Computed values

## m-ZrO2, Si_Zr–Si_Zr center, charge +1, spin 1/2, about C1 symmetry, nucleus: Zr with 7 O at 2.04 to 2.37 Å, 2.16 Å from the atom with the most spin
PBEsol on HSE06 geometries results
remark: the isotropic part lacks core polarization
Zr-91 spin-dipolar hyperfine constant A_dip (A∥ = A_iso + 2A_dip): -0.31 MHz

## ordered Hf0.5Zr0.5O2 (No. 7), Ti_Hf–Y_Zr center, polar orthorhombic phase, Hf and Zr in alternate (001) planes, charge 0, spin 1/2, about C1 symmetry, nucleus: Zr with 7 O at 1.98 to 2.29 Å, 3.15 Å from the atom with the most spin
r²SCAN on HSE06 geometries results
remark: hardly checked against measurements for such a metal; a lower, rearranged state exists; the isotropic part lacks core polarization; in a test radical the isotropic part was over 25% off the all-electron value
Zr-91 spin-dipolar hyperfine constant A_dip (A∥ = A_iso + 2A_dip): -0.29 MHz